r2SCAN+rVV10 run on hydroxylated rutile-phase SnO2(110) with 4.7 on-top OH and 4.7 bridging OH per square nanometre, O atom (in CH3O3S; bonded to S, and to Sn of the surface) of the adsorbed product of the step OH* + MeSO3H → O3SMe* + H2O, coverage 0.78 per nm² (remark: the product may have lower forms) finished: bond length O-S = 1.50 Å, bond length O-Sn (to the surface) = 2.07 Å, height above the adsorbate-free surface's top heavy atom = 0.1 Å
r2SCAN+rVV10 run on hydroxylated anatase TiO2(001) surface (4.7 terminal OH/nm²), O atom (in CH3O3S; bonded to S, and to Ti of the surface; one of 2 alike) of reacted MeSO3H (split into CH3O3S (on Ti) and H (on O)), coverage 0.78 per nm² (remark: the real surface's full reconstruction is left out; other products may be lower) finished: bond length O-S = 1.47 Å, bond length O-Ti (to the surface) = 2.19 Å, height above the adsorbate-free surface's top heavy atom = 0.5 Å